Calculated properties

- hydroxylated m-ZrO₂(-111) with 4.5 bridging OH/nm², reaction O-H* + Zr(NMe2)4 → O-Zr(NMe2)3* + HNMe2 (Zr(NMe2)4 = tetrakis(dimethylamido)zirconium) at a full inhibitor layer of (dimethylamino)trimethylsilane (bound by SiMe3(NMe2) + H* → SiC3H9* + C2H7N; 3.0 per nm²), less one molecule per cell,, 1.33 nm² cell, gas at 10 Pa: transition-state theory on HSE06-D3(BJ)//r²SCAN+rVV10 (remark: not checked against measurements; a higher saddle may lie on the way; an unconfirmed saddle; with estimated vibrations) log10 of the net turnover frequency in s⁻¹ at 150 °C, neglecting competing reactions 3.2, log10 of the net turnover frequency in s⁻¹ at 250 °C, neglecting competing reactions 1.4, log10 of the net turnover frequency in s⁻¹ at 350 °C, neglecting competing reactions 0.2
- bare Mo(110), reaction AlEt3 → C6H14Al* + H* (by C-H scission; AlEt3 = triethylaluminium) at a full inhibitor layer of aniline (bound by aniline → C6H6N* + ½ H2; 2.6 per nm²), 1.54 nm² cell, gas at 10 Pa: transition-state theory on optB88-vdW//r²SCAN+rVV10 (remark: not checked against measurements; assumes that the H is carried off; other bonds change too; with estimated vibrations) log10 of the net turnover frequency in s⁻¹ at 150 °C, neglecting competing reactions -13.3, log10 of the net turnover frequency in s⁻¹ at 250 °C, neglecting competing reactions -11.3, log10 of the net turnover frequency in s⁻¹ at 350 °C, neglecting competing reactions -9.9
- amorphous SiO₂ with a methylated surface, used as a model of SiOCH, having 2.8 Si-CH₃ and 1.4 OH per square nanometer, reaction hexyne → C6H10(CH3)* (in which the surface's Si-C bond parts, with what it took from the surface in brackets; hexyne = 3-hexyne), 1.45 nm² cell, gas at 10 Pa: transition-state theory on HSE06-D3(BJ)//r²SCAN+rVV10 (remark: r2SCAN+rVV10 missed its lab check on sticking probabilities; one patch of a glass that a learned potential made; the slab may have a lower form; with estimated vibrations) log10 of the net turnover frequency in s⁻¹ at 150 °C, neglecting competing reactions -35.0, log10 of the net turnover frequency in s⁻¹ at 250 °C, neglecting competing reactions -28.5, log10 of the net turnover frequency in s⁻¹ at 350 °C, neglecting competing reactions -24.1, log10 of the net turnover frequency in s⁻¹ at 450 °C, neglecting competing reactions -20.8
- non-crystalline TiO₂ with 4.1 surface OH groups per square nanometer, reaction Ru(tmm)(CO)3 → Ru(tmm)(CO)2* + CO (Ru(tmm)(CO)3 = tricarbonyl(trimethylenemethane)ruthenium) at a full inhibitor layer of butanethiol (bound by BuSH + OH* → C4H9S* + H2O; 2.7 per nm²), 1.46 nm² cell, gas at 10 Pa: transition-state theory on HSE06-D3(BJ)//r²SCAN+rVV10 (remark: not checked against measurements; one patch of a glass that a learned potential made; with estimated vibrations) log10 of the net turnover frequency in s⁻¹ at 150 °C, neglecting competing reactions -16.2, log10 of the net turnover frequency in s⁻¹ at 250 °C, neglecting competing reactions -13.3, log10 of the net turnover frequency in s⁻¹ at 350 °C, neglecting competing reactions -11.3
- clean CoSi₂(111) terminated by a Si-Co-Si trilayer, reaction MoO2Cl2 → MoOCl2* + O*, 1.10 nm² cell, gas at 10 Pa: transition-state theory on optB88-vdW//r²SCAN+rVV10 (remark: r2SCAN+rVV10 missed its lab check on sticking probabilities; a higher saddle may lie on the way; other bonds change too; the adsorbed molecule has a nearly broken bond; the product can fall back, so it assumes a further step that takes 1 s; with estimated vibrations) log10 of the net turnover frequency in s⁻¹ at 150 °C, neglecting competing reactions -6.5, log10 of the net turnover frequency in s⁻¹ at 250 °C, neglecting competing reactions -5.3, log10 of the net turnover frequency in s⁻¹ at 350 °C, neglecting competing reactions -4.5, log10 of the net turnover frequency in s⁻¹ at 450 °C, neglecting competing reactions -3.9
- clean (100)-oriented TiN surface, reaction SiH3(nBu) → SiH2(nBu)* + H* (SiH3(nBu) = butylsilane), 1.16 nm² cell, gas at 10 Pa: transition-state theory on optB88-vdW//r²SCAN+rVV10 (remark: r2SCAN+rVV10 missed its lab check on sticking probabilities; assumes that the H is carried off) log10 of the net turnover frequency in s⁻¹ at 150 °C, neglecting competing reactions 0.4, log10 of the net turnover frequency in s⁻¹ at 250 °C, neglecting competing reactions 0.1, log10 of the net turnover frequency in s⁻¹ at 350 °C, neglecting competing reactions 0.0, log10 of the net turnover frequency in s⁻¹ at 450 °C, neglecting competing reactions -0.1
- amorphous Si₃N₄, surface groups: 4.3 NH₂/nm² + 4.3 NH/nm², reaction RuO4 → RuO4* (in which the surface's Si-N bond parts) at a full inhibitor layer of butyltrihydroxysilane (bound by Si(nBu)(OH)3 + NH2* → SiC4H11O3* + NH3; 3.4 per nm²), 1.16 nm² cell, gas at 10 Pa: transition-state theory on rev-vdW-DF2//r²SCAN+rVV10 (remark: not checked against measurements; a structure isn't fully relaxed; from a constrained structure, not a true saddle; its edge-sharing tetrahedra may be unusually reactive; its electronic state is in doubt; one patch of a glass that a learned potential made; the final products' energy is unknown; the slab has a lower form; with estimated vibrations) log10 of the net turnover frequency in s⁻¹ at 150 °C, neglecting competing reactions -36.2, log10 of the net turnover frequency in s⁻¹ at 250 °C, neglecting competing reactions -29.0, log10 of the net turnover frequency in s⁻¹ at 350 °C, neglecting competing reactions -24.1
- Ru(0001) (clean surface), reaction [C4H9N]H* + Ru(EtCp)2 → [C4H9N]Ru(EtCp)* + EtCpH (Ru(EtCp)2 = bis(ethylcyclopentadienyl)ruthenium) at a full inhibitor layer of butylamine (bound by BuNH2 → C4H10N* + ½ H2; 2.5 per nm²), 1.57 nm² cell, gas at 10 Pa: transition-state theory on r²SCAN+rVV10 (remark: not checked against measurements; an unconfirmed saddle; the product can fall back, so it assumes a further step that takes 1 s; the separated products may be too high; with estimated vibrations) log10 of the net turnover frequency in s⁻¹ at 150 °C, neglecting competing reactions -24.6, log10 of the net turnover frequency in s⁻¹ at 250 °C, neglecting competing reactions -20.9, log10 of the net turnover frequency in s⁻¹ at 350 °C, neglecting competing reactions -17.3
- bare W(110), reaction Hf(NEtMe)4 → C12H31HfN4* + H* (by C-H scission; Hf(NEtMe)4 = tetrakis(ethylmethylamido)hafnium) at a full inhibitor layer of butanal (bound by butanal → C4H7O* + ½ H2; 4.0 per nm²), less one molecule per cell,, 1.48 nm² cell, gas at 10 Pa: transition-state theory on r²SCAN+rVV10 (remark: not checked against measurements; a product has no bond to the surface, and might desorb; assumes that the H is carried off; with estimated vibrations) log10 of the net turnover frequency in s⁻¹ at 150 °C, neglecting competing reactions -2.5, log10 of the net turnover frequency in s⁻¹ at 250 °C, neglecting competing reactions -3.4, log10 of the net turnover frequency in s⁻¹ at 350 °C, neglecting competing reactions -4.0
- non-crystalline Al₂O₃ with 7.2 surface OH groups per square nanometer, reaction O-H* + MoCp2H2 → O-MoH2(C5H5)* + CpH (MoCp2H2 = bis(cyclopentadienyl)dihydridomolybdenum) at a full inhibitor layer of acetic acid (bound by AcOH + OH* → C2H3O2* + H2O; 5.4 per nm²), less one molecule per cell,, 1.11 nm² cell, gas at 10 Pa: transition-state theory on rev-vdW-DF2//r²SCAN+rVV10 (remark: not checked against measurements; a higher saddle may lie on the way; an unconfirmed saddle; one patch of a glass that a learned potential made; the reference layer relaxed to a lower form; the separated products may be too high; the slab has a lower form; with estimated vibrations) log10 of the net turnover frequency in s⁻¹ at 150 °C, neglecting competing reactions -39.7, log10 of the net turnover frequency in s⁻¹ at 250 °C, neglecting competing reactions -32.3, log10 of the net turnover frequency in s⁻¹ at 350 °C, neglecting competing reactions -27.2
- Co(0001) (clean surface), reaction [C5H7O2]* + Ru(tmm)(CO)3 → [C5H7O2]Ru(tmm)(CO)2* + CO (Ru(tmm)(CO)3 = tricarbonyl(trimethylenemethane)ruthenium) at a full inhibitor layer of acetylacetone (enol) (bound by Hacac → C5H7O2* + ½ H2; 2.7 per nm²), 1.47 nm² cell, gas at 10 Pa: transition-state theory on optB88-vdW//r²SCAN+rVV10 (remark: not checked against measurements; an unconfirmed saddle; the separated products may be too high; with estimated vibrations) log10 of the net turnover frequency in s⁻¹ at 150 °C, neglecting competing reactions -15.7, log10 of the net turnover frequency in s⁻¹ at 250 °C, neglecting competing reactions -12.9, log10 of the net turnover frequency in s⁻¹ at 350 °C, neglecting competing reactions -11.0
- amorphous HfO2 with 6.7 OH per nm², reaction O-[C5H13O2Si]* + Hf(OtBu)4 → O-Hf(OtBu)3* + [C5H13O2Si]OtBu* (Hf(OtBu)4 = tetrakis(tert-butoxo)hafnium) at a full inhibitor layer of trimethoxy(propyl)silane (bound by Si(nPr)(OMe)3 + H* → SiC5H13O2* + CH4O; 2.5 per nm²), less one molecule per cell,, 1.19 nm² cell, gas at 10 Pa: transition-state theory on r²SCAN+rVV10 (remark: not checked against measurements; an unconfirmed saddle; crowded by its periodic images; one patch of a glass that a learned potential made; the product can fall back, so it assumes a further step that takes 1 s; with estimated vibrations) log10 of the net turnover frequency in s⁻¹ at 150 °C, neglecting competing reactions -25.2, log10 of the net turnover frequency in s⁻¹ at 250 °C, neglecting competing reactions -24.5, log10 of the net turnover frequency in s⁻¹ at 350 °C, neglecting competing reactions -24.0
- amorphous Ta2O5 with 4.7 OH per nm², reaction O-[C3H9Si]* + MoCl5 → O-MoCl4* + [C3H9Si]Cl at a full inhibitor layer of (dimethylamino)trimethylsilane (bound by SiMe3(NMe2) + H* → SiC3H9* + C2H7N; 3.9 per nm²), less one molecule per cell,, 1.27 nm² cell, gas at 10 Pa: transition-state theory on HSE06-D3(BJ)//r²SCAN+rVV10 (remark: not checked against measurements; one patch of a glass that a learned potential made; the slab has a lower form; with estimated vibrations) log10 of the net turnover frequency in s⁻¹ at 250 °C, neglecting competing reactions -20.7, log10 of the net turnover frequency in s⁻¹ at 400 °C, neglecting competing reactions -16.1, log10 of the net turnover frequency in s⁻¹ at 550 °C, neglecting competing reactions -13.1
- 2×1 reconstruction of the Si₀.₅Ge₀.₅ (100) surface terminated with one hydrogen per dimerized atom, reaction Si-H* + GeH4 → Si-GeH3* + H2, 1.22 nm² cell, gas at 10 Pa: transition-state theory on rev-vdW-DF2//r²SCAN+rVV10 (remark: this method missed its lab check on sticking probabilities; one random arrangement of the alloy; other bonds change too; with estimated vibrations) log10 of the net turnover frequency in s⁻¹ at 150 °C, neglecting competing reactions -20.3, log10 of the net turnover frequency in s⁻¹ at 250 °C, neglecting competing reactions -16.0, log10 of the net turnover frequency in s⁻¹ at 350 °C, neglecting competing reactions -13.0, log10 of the net turnover frequency in s⁻¹ at 450 °C, neglecting competing reactions -10.8
- Cu(100) (clean surface), reaction SiMe3(NMe2) → SiMe3* + NMe2* (SiMe3(NMe2) = (dimethylamino)trimethylsilane), 1.01 nm² cell, gas at 10 Pa: transition-state theory on rev-vdW-DF2//r²SCAN+rVV10 (remark: this method missed its lab check on sticking probabilities; a lower path may exist; the product can fall back, so it assumes a further step that takes 1 s; with estimated vibrations) log10 of the net turnover frequency in s⁻¹ at 150 °C, neglecting competing reactions -12.6, log10 of the net turnover frequency in s⁻¹ at 250 °C, neglecting competing reactions -11.1, log10 of the net turnover frequency in s⁻¹ at 350 °C, neglecting competing reactions -11.7, log10 of the net turnover frequency in s⁻¹ at 450 °C, neglecting competing reactions -12.1
- clean (110)-oriented NiAl surface, reaction [C6H6N]* + HfCl4 → Cl* + [C6H6N]HfCl3 at a full inhibitor layer of aniline (bound by aniline → C6H6N* + ½ H2; 4.3 per nm²), less one molecule per cell,, 0.92 nm² cell, gas at 10 Pa: transition-state theory on rev-vdW-DF2//r²SCAN+rVV10 (remark: not checked against measurements; from a constrained structure, not a true saddle; with estimated vibrations) log10 of the net turnover frequency in s⁻¹ at 150 °C, neglecting competing reactions 0.0, log10 of the net turnover frequency in s⁻¹ at 250 °C, neglecting competing reactions 0.1, log10 of the net turnover frequency in s⁻¹ at 350 °C, neglecting competing reactions 0.2
- Si(100)-(2×1) with two H per dimer, one on each dimer atom, reaction [C4H9O3P]H* + HfCl4 → [C4H9O3P]HfCl3* + HCl at a full inhibitor layer of butylphosphonic acid (bound by BuPO3H2 + H* → PC4H10O3* + H2; 5.1 per nm²), less one molecule per cell,, 1.18 nm² cell, gas at 10 Pa: transition-state theory on optB88-vdW//r²SCAN+rVV10 (remark: not checked against measurements; from a constrained structure, not a true saddle; the products lie above the transition state; with estimated vibrations) log10 of the net turnover frequency in s⁻¹ at 150 °C, neglecting competing reactions -0.9, log10 of the net turnover frequency in s⁻¹ at 250 °C, neglecting competing reactions -0.6, log10 of the net turnover frequency in s⁻¹ at 350 °C, neglecting competing reactions -0.5